Simulation summary

formula	case	functional	remark	result
the reaction Rh(acac)3* → Rh(acac)2* + acac* on Rh(211) precovered with 5.6 O per nm²	1.78 nm² cell, acac: acetylacetonate	RPBE//rev-vdW-DF2	any barrier to entering the layer is left out; DFT didn't follow the whole path	TS energy vs. gas-phase reactant 2.41 eV
reaction SiCl4* → SiCl3* + Cl* on Ni-terminated δ-Ni2Si(100) (axes b < a < c) precovered with 5.7 CO per nm²	1.05 nm² surface supercell	optB88-vdW//rev-vdW-DF2	the same calculation in rev-vdW-DF2 missed its lab check on clean surfaces' barriers; the layer rearranges into a higher form than its reference, and a lower one may exist; any barrier to entering the layer is left out	TS energy vs. gas-phase reactant -0.01 eV
reaction Al(CH3)2Cl* → Al(CH3)2* + Cl* on Al-terminated θ-CuAl2(001) precovered with 2.2 Me-amd per nm²	1.83 nm² cell, Me-amd: N,N'-dimethylacetamidinate	rev-vdW-DF2	this method missed its lab check on clean surfaces' barriers; the layer has a lower arrangement that the search missed; counts from the reactant's rearranged layer; the top may be too high, as its layer is in a higher form than the reactant's	TS energy vs. gas-phase reactant -1.09 eV
transfer of one iodine atom from ScI3* to the surface, leaving ScI2*, on Al/Sc-terminated Al3Sc(111) at an initial coverage of 16.4 Al* per nm²	1.16 nm² surface supercell	rev-vdW-DF2	this method missed its lab check on clean surfaces' barriers; the barrier may be too high, as the path starts above the reactants' lowest state; the saddle has no imaginary mode on a rigid slab; the surface itself rearranges; the saddle is mainly another motion than the bond's breaking	TS energy vs. gas-phase reactant -2.42 eV; transition-state destabilization relative to the clean surface, both energies referenced to the gas (positive = less stable) 0.48 eV
reaction Ru(cymene)(chd)* → Ru(cymene)* + chd* on Ru(10-15) precovered with 0.6 cymene per nm²	1.69 nm² cell, chd: 1,3-cyclohexadiene, cymene: p-cymene	optB88-vdW//rev-vdW-DF2	the same calculation in rev-vdW-DF2 missed its lab check on clean surfaces' barriers; the barrier may be far too high, as the path may not begin at the reactant's lowest pose; the layer rearranges into a higher form than its reference, and a lower one may exist; close to its periodic image, so may depend on the cell's size; the search may have missed a lower arrangement of the layer	TS energy vs. gas-phase reactant -4.06 eV; transition-state destabilization relative to the clean surface, both energies referenced to the gas (positive = less stable) 1.06 eV
H transfer to the surface (SiH2I2* → SiHI2* + H*) on the Si-terminated (112) slab of tetragonal WSi2 with a preadsorbed I layer of 5.6 atoms nm⁻²	1.24 nm² surface supercell	r²SCAN+rVV10//rev-vdW-DF2	the same calculation in rev-vdW-DF2 missed its lab check on clean surfaces' barriers; the layer has a lower arrangement that the search missed; the barrier may be too high, as the path starts above the reactants' lowest state; the surface itself rearranges; the layer rearranges into a higher form than its reference, and a lower one may exist; may include a further rebuilding of the surface; a lower path, on which other bonds change too, may exist	TS energy vs. gas-phase reactant 1.96 eV
H2O* → OH* + H* on Mo(110) precovered with 2.9 (CH3)3CN/nm²	1.75 nm² surface supercell	optB88-vdW//rev-vdW-DF2	the same calculation in rev-vdW-DF2 missed its lab check on clean surfaces' barriers; any barrier to entering the layer is left out	TS energy vs. gas-phase reactant -0.19 eV
reaction Ti(CH3)2Cp2* → Ti(CH2)(CH3)Cp2* + H* on Si-terminated C54-TiSi2(111) precovered with 8.8 Cl per nm²	1.82 nm² surface supercell	r²SCAN+rVV10//rev-vdW-DF2	the same calculation in rev-vdW-DF2 missed its lab check on clean surfaces' barriers; the barrier may be far too high, as the path may not begin at the reactant's lowest pose; the surface itself rearranges; counts from the reactant's rearranged layer; the top may be too high, as its layer is in a higher form than the reactant's; may include a further rebuilding of the surface; only an estimate, as no saddle converged	TS energy vs. gas-phase reactant 2.36 eV
TaI5* → TaI4* + I* on Ta-precovered, Si-terminated TaSi2(10-12) (17.7 Ta/nm²)	1.53 nm² surface supercell	rev-vdW-DF2	this method missed its lab check on clean surfaces' barriers; the layer has a lower arrangement that the search missed; the surface itself rearranges; only an estimate, as no saddle converged; a reactant or product has no intact minimum	TS energy vs. gas-phase reactant -7.94 eV
elementary step Ir(CH2CHCH2)(CO)3* → Ir(CH2CHCH2)(CO)2* + CO* over Ir(111) in the presence of 5.6 preadsorbed NH species per nm²	1.61 nm² surface supercell	RPBE//rev-vdW-DF2	the layer has a lower arrangement that the search missed; the layer rearranges into a higher form than its reference, and a lower one may exist; the search may have missed a lower arrangement of the layer	TS energy vs. gas-phase reactant -0.40 eV
reaction Mo((CH3)3CN)2(N(CH3)2)2* → Mo(CH3C(CH2)(CH3)N)((CH3)3CN)(N(CH3)2)2* + H* on Si-terminated tetragonal MoSi2(112) precovered with 1.8 (CH3)3CN per nm²	1.65 nm² surface supercell	RPBE//rev-vdW-DF2	the surface itself rearranges	TS energy vs. gas-phase reactant 4.83 eV
the reaction Ru(CO)4* → Ru(CO)3* + CO* on Al-terminated RuAl(100) precovered with 7.4 CO per nm²	1.07 nm² cell	rev-vdW-DF2	this method missed its lab check on clean surfaces' barriers	TS energy vs. gas-phase reactant -2.29 eV; transition-state destabilization relative to the clean surface, both energies referenced to the gas (positive = less stable) 0.76 eV
reaction NiCp2* → Ni(cyclo[CCHCHCHCH])(Cp)* + H* on Ni/Si-terminated NiSi(111) precovered with 3.9 I per nm²	1.54 nm² surface supercell	r²SCAN+rVV10//rev-vdW-DF2	the same calculation in rev-vdW-DF2 missed its lab check on clean surfaces' barriers; any barrier to entering the layer is left out	TS energy vs. gas-phase reactant -0.40 eV
reaction AlH3(N(CH3)3)* → AlH3* + N(CH3)3* on Al-terminated Al3Ti(110) precovered with 15.0 F per nm²	1.4 nm² surface supercell	rev-vdW-DF2	this method missed its lab check on clean surfaces' barriers; the surface itself rearranges; counts from the reactant's rearranged layer; may include a further rebuilding of the surface	TS energy vs. gas-phase reactant 0.60 eV
Si2H6* → SiH3SiH2* + H* on Co/Si-terminated CoSi(100) with 3.2 Me-amd per nm²	1.56 nm² cell, Me-amd: N,N'-dimethylacetamidinate	rev-vdW-DF2	this method missed its lab check on clean surfaces' barriers; the layer has a lower arrangement that the search missed	TS energy vs. gas-phase reactant -0.86 eV
reaction Ti(N(CH3)2)2Cl2* → Ti(N(CH3)2)Cl2* + N(CH3)2* on Al-terminated γ-TiAl(110) precovered with 6.6 H per nm²	1.37 nm² surface supercell	optB88-vdW//rev-vdW-DF2	the same calculation in rev-vdW-DF2 missed its lab check on clean surfaces' barriers; counts from the reactant's rearranged layer	TS energy vs. gas-phase reactant -1.91 eV; transition-state destabilization relative to the clean surface, both energies referenced to the gas (positive = less stable) -0.17 eV